Simulation summary

Y2Mn12GaGe11 [P6mm] was studied in r2SCAN, where its cell volume per atom equals 14.7 Å^3/atom.